Calculated properties

Crystal; Space group; System; Theory; Remark; Result
an adatom of Si on free-standing monolayer 2H-WS2; -; -; rev-vdW-DF2; such values missed their lab check; "transition level above valence band (0/-1) 2.12 eV; transition level below conduction band (0/-1) -0.26 eV; transition level relative to the vacuum level (0/-1) -3.81 eV"
bare copper(111); -; inhibitor layer of bis(dimethylamino)dimethylsilane (bound by SiMe2(NMe2)2 → SiC6H17N2* + ½ H2), 1.48 nm² periodic slab, molecular surface concentration 0.7 nm⁻²; r²SCAN+rVV10; this layer may not form; "mean length of the C-Cu bonds to the surface 2.19 Å; mean length of the N-Cu bonds to the surface 2.21 Å; mean Bader charge of a molecule's largest adsorbed fragment -0.24 e; change in the cell's dipole moment from the uninhibited surface (positive if its positive end points outward) 1.10 e Å"
amorphous 1:3:6 indium-gallium-zinc oxide; -; "O atom (bonded to 2 In and 1 Zn; 3.69 Å from the defect) at an O vacancy (charge 0; the missing O was bonded to 1 In, 1 Ga and 1 Zn; nearest metals Ga at 1.7 Å, In at 1.8 Å, Zn at 2.5 Å, Zn at 3.3 Å and Zn at 3.5 Å)"; DFT-r2SCAN; "not checked against measurements; a learned potential made the glass; with the core hole its sign may differ"; "initial-state O 1s binding-energy shift (relative to its element's mean in the defect-free film) -0.57 eV; initial-state O 1s binding-energy shift (relative to the same atom without the defect) -0.13 eV"
[111] asymmetric tilt GB, 19.1°, (-1 5 -4)/(-1 2 -1), in fcc Rh; -; -; DFT-r2SCAN; not checked against measurements; grain boundary energy 1.62 J/m²
Br2 on unpassivated C54-TiSi2(001); -; coverage 0.64 per nm², reacted: split into 2 × Br (on Ti), 1 Br-Br bond opened; r²SCAN+rVV10; "not checked against measurements; the thin slab distorts; the surface is metastable, as it has a lower form"; reactive adsorption energy from the gas (negative if exothermic) -5.36 eV
an isolated pair of neutral Ni and Rb atoms; -; lowest electronic state found, positive if the Rb end is positive; scalar-relativistic r²SCAN; -; "dipole moment (0.6 Å apart) 0.86 D; dipole moment (0.7 Å apart) 0.64 D; dipole moment (0.8 Å apart) 0.73 D; dipole moment (0.9 Å apart) 1.92 D; dipole moment (1 Å apart) 2.67 D; dipole moment (1.1 Å apart) 3.16 D"
tetragonal Pt2Si; I4/mmm; random distribution of platinum vacancies, 6.1 defects per 100 lattice sites, i.e. 9% of the Pt sublattice; DFT-PBEsol; even the perfect host changes shape in PBEsol, so it may not keep this structure; density of states at the Fermi level 0.30 states/(eV atom)
am-SiO2 with a surface OH concentration of 4.1 per nm²; -; "Al atom (in C2H6Al; bonded to 2 C, and to 2 O of the surface) of reacted AlHMe2 (split into C2H6Al (on O) and H (on Si)), coverage 0.69 × 10¹⁴ cm⁻²"; HSE06 ΔSCF on r²SCAN+rVV10 geometries; "not checked against measurements; one small patch, and a learned potential made the glass; the surface is metastable, as it has a lower form; other products may be lower"; core-level Al 2p3/2 binding-energy shift (relative to Al bonded to H and 2 C in gaseous AlHMe2) -0.63 eV
the gas-phase dissociative electron attachment e⁻ + BCl3(AsH3) → BCl2(AsH3)⁻ + Cl; -; -; CCSD(T)//ωB97X-D3(BJ); not checked against measurements; thermochemical threshold energy at 0 K 3.32 eV
AlI4 on the Al-terminated (001) surface of θ-phase CuAl2; -; -; rev-vdW-DF2; "this method missed its lab check; an adsorbate has partly split; some starts fell apart, so it may be short-lived"; formation energy (against Al(s), HI(g) and H2(g)) -6.58 eV
V_O–H complex near the a-HfO2/a-InGa3Zn2O8 interface; -; distance from interface 1 into the amorphous InGa3Zn2O8: 0.7 Å; TASK; "one site in one model; shallow levels aren't counted; the passivant doesn't stay bonded at the defect; its depth differs with its charge"; "stable charge with the Fermi level at the VBM of amorphous InGa3Zn2O8 3 e; stable charge with the Fermi level at the CBM of amorphous InGa3Zn2O8 1 e"
gas-phase reaction InMe2(GeH3) → InMe2 + GeH3; -; -; a collision-limit estimate on CCSD(T)//PBE0-D3(BJ); not checked against measurements; "log10 of an upper bound on the high-pressure rate constant in s⁻¹ (200 °C) -11.5; log10 of an upper bound on the high-pressure rate constant in s⁻¹ (300 °C) -6.5; log10 of an upper bound on the high-pressure rate constant in s⁻¹ (400 °C) -3.0"